Calculated properties

At the r2SCAN with spin–orbit coupling level, C₈H₆Mn₂O₆S₃ in P2₁/m, #11 shows a valence spin splitting of 0.00 meV, a valence spin splitting coefficient α of 0.00 eV Å, a conduction spin splitting of 0.00 meV and a conduction spin splitting coefficient α of 0.00 eV Å.

At the r²SCAN level, RuRh₃Pt₁₂ in P4/mmm, #123 shows a states at the Fermi level of 1.57 per eV per atom.

At the r2SCAN+rVV10 level, C₁₆H₈O₉Sn₃ in P1̄, #2 shows an electrons per atom (filled shells, C 2p) of 2.5, a band centre from the valence band top (filled shells, C 2p) of -5.22 eV, an electrons per atom (filled shells, O 2p) of 4.7 and a band centre from the valence band top (filled shells, O 2p) of -3.97 eV.

According to r2SCAN shifted to the HSE06 gap, NaCeVO₅ in C2/c, #15 has a refractive index at long wavelengths of 1.96, an electronic permittivity of 3.84, a refractive index at 589 nm of 2.02, a birefringence at long wavelengths of 0.156, a birefringence at 589 nm of 0.174 and a Abbe number of 22.